wet-etch step in which HF in water breaks the Ta-O bond of the Ta₂O₅ cluster model TaO(OH)₂-OTaO(OH)₂, pathway with the entering group first bound to the metal, at 1 M etchant with 3 more explicit waters | ωB97M-V/C-PCM//B3LYP-D4 (remark: this method missed its lab check; the change with temperature is unreliable; the metal has fewer neighbors than in many solids, so may react far more easily than its film; the metal may hold too few waters; ωB97M-V's barriers on metals are below measured ones; forms with a further bridge, which can be much lower, were left out) | log10 of the Eyring rate per bond in s⁻¹ (80 °C, 1 mol/L of etchant): 1.1
Si–O cleavage of Si(CH₃)₂(OH)–OSiH₃ by the HO₂⁻ anion in water, with the O–O bond of the anion intact, as a cluster model of low-k organosilicate, 3 additional explicit water molecules, 1 M etchant, associative mechanism | r2SCAN-D4/SMD//B3LYP-D4 (remark: this method missed its lab check; the change with temperature is unreliable) | log10 of the Eyring rate per bond in s⁻¹ (80 °C, 1 mol/L of etchant): 3.6
the aqueous cleavage of the B-O bond of B(OH)2-OSi(OH)3 (a cluster model of borosilicate glass) by OH⁻, 2 further explicit waters, etchant at 1 mol/L, associative path | LC-ωPBE-D3(BJ)/SMD//B3LYP-D4 (remark: this method missed its lab check; the change with temperature is unreliable) | log10 of the Eyring rate per bond in s⁻¹ (80 °C, 1 mol/L of etchant): 4.5
oxidative attack of H₂O₂ together with HCl on the Si–Si bond of the silicon model cluster SiHF₂-SiH₃ in water, 3 extra explicit H2O, preassociated etchant at 1 mol/L, multistep oxidation | LC-ωPBE-D3(BJ)/SMD//B3LYP-D4 (remark: this method missed its lab check; the change with temperature is unreliable) | log10 of the Eyring rate per bond in s⁻¹ (80 °C, 1 mol/L of preassociated etchant): -2.4
Si–O bond cleavage by aqueous HF₂⁻ in the low-k organosilicate cluster model Si(CH₃)(OH)₂-OSiH₃, A-type (associative) path, +1 explicit H2O, 1 M etchant | r2SCAN-D4/SMD//B3LYP-D4 (remark: this method missed its lab check; the change with temperature is unreliable; with so few waters the barrier may be far off) | log10 of the Eyring rate per bond in s⁻¹ (80 °C, 1 mol/L of etchant): 4.1
aqueous cleavage of the Si-C bond of Si(OH)-CH2 at a corner of the cage Si4(CH2)6, whose other corners bear H (a cluster model of SiC) by acid hydrolysis with H3O⁺, 3 more waters included explicitly, 1 mol dm⁻³ etchant, proceeds dissociatively | r2SCAN-D4/SMD//B3LYP-D4 (remark: this method missed its lab check; the change with temperature is unreliable; probably too high, as the hydronium must stay beside the bond) | log10 of the Eyring rate per bond in s⁻¹ (80 °C, 1 mol/L of etchant): -10.2 | log10 of the Eyring rate per bond in s⁻¹ (160 °C, 1 mol/L of etchant): -7.8
aqueous cleavage of the Si-Ge bond of SiH2-Ge on an edge of a ten-atom cage cut from silicon and capped with H, as on a (100) face, with Si elsewhere (a cluster model of SiGe) by water, 3 additional explicit water molecules, pure water, direct pathway without an adduct | r2SCAN-D4/SMD//B3LYP-D4 (remark: this method missed its lab check; the change with temperature is unreliable; ωB97M-V's barriers for Ge and SiGe are far above those from measured etch rates) | log10 of the Eyring rate per bond in s⁻¹ (80 °C, in pure water): -1.9 | log10 of the Eyring rate per bond in s⁻¹ (160 °C, in pure water): -0.7
Ge-Si bond oxidation in an aqueous medium with H₂SO₅ as the oxidizing agent (SiGe represented by a GeH(SiH₃)(OH)-SiH₃ cluster), 3 extra explicit H2O, preassociated etchant at 1 mol/L, concerted oxidation | ωB97M-V/C-PCM//B3LYP-D4 (remark: this method missed its lab check; the change with temperature is unreliable; ωB97M-V's barriers for Ge and SiGe are far above those from measured etch rates) | log10 of the Eyring rate per bond in s⁻¹ (80 °C, 1 mol/L of preassociated etchant): -1.3 | log10 of the Eyring rate per bond in s⁻¹ (130 °C, 1 mol/L of preassociated etchant): -0.8
H₃PO₄-induced Si–N bond scission at the SiF₂-NH unit of the silicon nitride model ring SiF₂NH(SiH₂NH)₃ in water, 3 additional explicit water molecules, 1 M etchant, associative mechanism | LC-ωPBE-D3(BJ)/SMD//B3LYP-D4 (remark: this method missed its lab check; the change with temperature is unreliable; ωB97M-V's Si-N barriers are far below those from measured etch rates) | log10 of the Eyring rate per bond in s⁻¹ (80 °C, 1 mol/L of etchant): 4.4 | log10 of the Eyring rate per bond in s⁻¹ (160 °C, 1 mol/L of etchant): 3.9
Si–N bond cleavage in the silicon nitride cluster model Si(NH₂)₂(OH)-NH₂ by HF with H₃PO₄ in aqueous solution, associative route in 1 M pre-associated etchant with 3 extra explicit solvent waters | r2SCAN-D4/SMD//B3LYP-D4 (remark: this method missed its lab check; the change with temperature is unreliable; ωB97M-V's Si-N barriers are far below those from measured etch rates) | log10 of the Eyring rate per bond in s⁻¹ (80 °C, 1 mol/L of preassociated etchant): 6.7 | log10 of the Eyring rate per bond in s⁻¹ (160 °C, 1 mol/L of preassociated etchant): 8.0
wet-etch step in which H₃PO₄ in water breaks the Al-N bond of the AlN cluster model Al(OH)₂(H₂O)-NHAl(OH)₂(H₂O), pathway with the entering group first bound to the metal, at 1 M etchant with 3 more explicit waters | ωB97M-V/SMD//B3LYP-D4 (remark: this method missed its lab check; the change with temperature is unreliable; the metal has fewer neighbors than in many solids, so may react far more easily than its film; the metal may hold too few waters; ωB97M-V's barriers on metals are below measured ones; forms with a further bridge, which can be much lower, were left out) | log10 of the Eyring rate per bond in s⁻¹ (80 °C, 1 mol/L of etchant): 4.3 | log10 of the Eyring rate per bond in s⁻¹ (160 °C, 1 mol/L of etchant): 6.0
the aqueous cleavage of the Si-Si bond of SiH(NH2)2-SiH3 (a cluster model of silicon-rich nitride) by F⁻, 3 further explicit waters, etchant at 1 mol/L, associative path | DLPNO-CCSD(T)/CBS//B3LYP-D4 plus ωB97M-V/SMD solvation (remark: this method missed its lab check; the change with temperature is unreliable) | log10 of the Eyring rate per bond in s⁻¹ (80 °C, 1 mol/L of etchant): 1.5
the aqueous cleavage of the Sn-O bond of Sn(CH3)(OH)2-OSn(OH)2CH3 (a cluster model of a tin-oxo resist) by HF with H3O⁺, 3 further explicit waters, etchant at 1 mol/L, its parts already together, a path on which the metal first binds the new group | LC-ωPBE-D3(BJ)/SMD//B3LYP-D4 (remark: this method missed its lab check; the change with temperature is unreliable; the metal has fewer neighbors than in many solids, so may react far more easily than its film; the metal may hold too few waters; ωB97M-V's barriers on metals are below measured ones; forms with a further bridge, which can be much lower, were left out) | log10 of the Eyring rate per bond in s⁻¹ (80 °C, 1 mol/L of preassociated etchant): 7.5
the aqueous cleavage of the Si-O bond of Si(OH)3-OSi(OH)2F (a cluster model of SiO2) by H3PO4, 3 further explicit waters, etchant at 1 mol/L, associative path | PBE0-D3(BJ)/SMD//B3LYP-D4 (remark: this method missed its lab check; the change with temperature is unreliable) | log10 of the Eyring rate per bond in s⁻¹ (80 °C, 1 mol/L of etchant): 1.3 | log10 of the Eyring rate per bond in s⁻¹ (160 °C, 1 mol/L of etchant): 1.2
Si etch reaction in which OH⁻(aq) accompanied by N(CH₃)₄⁺(aq) cleaves the Si-Si bond of the model cluster SiHF₂-SiH₃, associative route in 1 M pre-associated etchant with 3 extra explicit solvent waters | r2SCAN-D4/SMD//B3LYP-D4 (remark: this method missed its lab check; the change with temperature is unreliable) | log10 of the Eyring rate per bond in s⁻¹ (80 °C, 1 mol/L of preassociated etchant): 5.0
the aqueous cleavage of the Si-O bond of SiF-O at a corner of the cube Si8O12, whose other corners bear H (a cluster model of SiO2) by water (helped by H3PO4), 3 further explicit waters, etchant at 1 mol/L, associative path | LC-ωPBE-D3(BJ)/SMD//B3LYP-D4 (remark: this method missed its lab check; the change with temperature is unreliable) | log10 of the Eyring rate per bond in s⁻¹ (80 °C, 1 mol/L of etchant): 1.0 | log10 of the Eyring rate per bond in s⁻¹ (160 °C, 1 mol/L of etchant): 1.0
GeH(GeH₃)(OH)-GeH₃ germanium cluster model with its Ge-Ge bond oxidized by peroxyacetic acid and HF in aqueous solution, 3 extra explicit H2O, preassociated etchant at 1 mol/L, multistep oxidation | PBE0-D3(BJ)/SMD//B3LYP-D4 (remark: this method missed its lab check; the change with temperature is unreliable; B3LYP-D4 and ωB97M-V disagree, so the saddle may be misplaced; ωB97M-V's barriers for Ge and SiGe are far above those from measured etch rates) | log10 of the Eyring rate per bond in s⁻¹ (80 °C, 1 mol/L of preassociated etchant): -2.4
Ge-O bond breaking by OH⁻(aq) in GeO₂ modeled as a Ge(OH)₃-OGe(OH)₃ cluster, no added explicit waters, c(etchant) = 1 mol dm⁻³, via an associative pathway | PBE0-D3(BJ)/SMD//B3LYP-D4 (remark: this method missed its lab check; the change with temperature is unreliable; with so few waters the barrier may be far off) | log10 of the Eyring rate per bond in s⁻¹ (80 °C, 1 mol/L of etchant): 8.5
Si-H bond scission in SiH(NH₂)₂-H by OH⁻ in aqueous solution, as a model of hydrogen-rich nitride or polysilazane, 3 additional explicit water molecules, 1 M etchant, associative mechanism | DLPNO-CCSD(T)/CBS//B3LYP-D4 plus ωB97M-V/SMD solvation (remark: this method missed its lab check; the change with temperature is unreliable) | log10 of the Eyring rate per bond in s⁻¹ (80 °C, 1 mol/L of etchant): 1.9
rupture of the Si–N bond of SiF₃-N(SiH₃)₂ (a molecular model of silicon nitride) by a water molecule aided by the H₂PO₄⁻ anion under aqueous conditions, 3 additional explicit water molecules, 1 M etchant, associative mechanism | LC-ωPBE-D3(BJ)/SMD//B3LYP-D4 (remark: this method missed its lab check; the change with temperature is unreliable; another of the molecules may react from a side branch more easily; another path, with a much lower barrier, may be taken instead; ωB97M-V's Si-N barriers are far below those from measured etch rates) | log10 of the Eyring rate per bond in s⁻¹ (80 °C, 1 mol/L of etchant): 6.0
Si-O bond breaking by HF₂⁻(aq) in SiO₂ modeled as a Si(OH)₃-OSi(OH)₂F cluster, 3 additional explicit water molecules, 1 M etchant, associative mechanism | LC-ωPBE-D3(BJ)/SMD//B3LYP-D4 (remark: this method missed its lab check; the change with temperature is unreliable) | log10 of the Eyring rate per bond in s⁻¹ (80 °C, 1 mol/L of etchant): 3.4
the aqueous cleavage of the Si-O bond of Si(C6H5)(OH)2-OSiH3 (a cluster model of a low-k film or a silane's monolayer) by HF, 3 further explicit waters, etchant at 1 mol/L, associative path | ωB97M-V/C-PCM//B3LYP-D4 (remark: this method missed its lab check; the change with temperature is unreliable) | log10 of the Eyring rate per bond in s⁻¹ (80 °C, 1 mol/L of etchant): 2.0
NH₃-assisted hydrolysis of the B-O bond in B(OH)F-OSi(OH)₃ (a borosilicate glass cluster model) in aqueous solution, 3 additional explicit water molecules, 1 M etchant, associative mechanism | PBE0-D3(BJ)/SMD//B3LYP-D4 (remark: this method missed its lab check; the change with temperature is unreliable) | log10 of the Eyring rate per bond in s⁻¹ (80 °C, 1 mol/L of etchant): 4.6
In-O bond-breaking reaction in wet etching of In silicate by aqueous HCl (cluster model In(OH)₂(H₂O)-OSi(OH)₃), pathway with the new ligand coordinating to the metal first, 3 additional explicit waters, preformed etchant complex at 1 mol/L | r2SCAN-D4/SMD//B3LYP-D4 (remark: this method missed its lab check; the change with temperature is unreliable; the metal has fewer neighbors than in many solids, so may react far more easily than its film; the metal may hold too few waters; ωB97M-V's barriers on metals are below measured ones; forms with a further bridge, which can be much lower, were left out) | log10 of the Eyring rate per bond in s⁻¹ (80 °C, 1 mol/L of preassociated etchant): 8.9